Calculated properties

| crystal | symmetry | case | method | remark | result |
|---|---|---|---|---|---|
| (110) MoNi<sub>2</sub>Al surface | P4/mmm | 5.7 Å thick film | DFT (r2SCAN) | - | surface formation energy 2.35 J m⁻² |
| stannite-type Cu<sub>2</sub>HgSnSe<sub>4</sub> | - | Ag<sub>Cu</sub>, 1/8 substitution | DFT (r2SCAN) | - | lattice parameter a 5.902 Å; c 11.53 Å; mean dopant–neighbour distance over the 4 closest atoms 2.614 Å; ΔV<sub>atom</sub>/V<sub>atom</sub> 1.660 % |
| Sr<sub>2</sub>RuH<sub>6</sub> | Fm-3m | - | DFT (PBEsol) | - | polycrystalline longitudinal elastic wave velocity v<sub>l</sub> 4.691 km s⁻¹; transverse elastic wave velocity in the polycrystal 2.755 km s⁻¹; elastic Debye temperature θ<sub>D</sub> 399.4 K |
| RhCo6Pt | P4/mmm | - | DFT (r2SCAN) | - | average DOS within approximately ±0.4 eV of the Fermi level 0.766 states/eV per atom; electron spin polarization in an energy window around E<sub>F</sub> -66.61 %; max. atomic spin moment m<sub>s</sub> 2.111 Bohr magnetons |
| TaB | Cmcm | Cl<sub>B</sub>, 25% Cl doping | hybrid DFT (HSE06) | - | average DOS within approximately ±0.4 eV of the Fermi level 0.261 states/eV per atom |
| (11-20) NaIrS<sub>2</sub> surface | P-3m1 | 5.4 Å thick film | DFT (LDA) | doubtful: it includes the strain energy of another functional's geometry | surface formation energy 1.41 J m⁻² |
| Zn<sub>2</sub>Hg<sub>3</sub>Se<sub>2</sub>Te<sub>3</sub> | Cm | - | MACE-MPA-0 (machine-learned potential) | - | mean atomic volume 31.5 Å^3/atom |
| Zr2FePd9 | P4/mmm | - | OFR2 | - | average DOS within approximately ±0.4 eV of the Fermi level 0.444 states/eV per atom; electron spin polarization in an energy window around E<sub>F</sub> -22.60 %; max. atomic spin moment m<sub>s</sub> 3.421 Bohr magnetons |
| rhombohedral V<sub>2</sub>O<sub>3</sub> | - | P<sub>O</sub>, 1/24 substitution | hybrid DFT (HSE06) | - | M<sub>tot</sub> per cell 31 Bohr magnetons; max. atomic spin moment m<sub>s</sub> 1.664 Bohr magnetons |
| HfZr<sub>3</sub>SiN<sub>2</sub> | C2 | - | DFT (r2SCAN) | - | calculated electronic band gap 0.00 eV |
| (101) CaPd<sub>4</sub>Sn<sub>2</sub> surface | I4/mcm | 8.7 Å thick film | DFT (PBEsol) | - | calculated electronic band gap 0.00 eV |
| Ba<sub>2</sub>OFAt | C2/m | V<sub>Ba</sub><sup>0</sup> (3-fold site), relative to the pure elements, supercell of 30 atoms | DFT (PBEsol) | - | E<sub>f</sub> 7.75 eV |
| Si<sub>3</sub>CGe<sub>2</sub> | P3m1 | V<sub>Ge</sub><sup>0</sup> (site 1 of 2), relative to the pure elements, supercell of 24 atoms | rSCAN | doubtful: it includes the strain energy of another functional's geometry | E<sub>f</sub> 2.47 eV |
| GdNbO4 | C2/c | Na substituting for Nb, 1 in 4 | DFT (PBEsol) | - | M<sub>tot</sub> per cell 24 Bohr magnetons; max. atomic spin moment m<sub>s</sub> 6.814 Bohr magnetons |
| HgZn<sub>2</sub>Te<sub>3</sub> | P3m1 | - | DFT (PBEsol) | - | mean atomic volume 29.9 Å^3/atom |
| Cu4Al | I4/m | (101) surface, 9.2 Å film | EAM (force field) | - | surface formation energy 1.72 J m⁻² |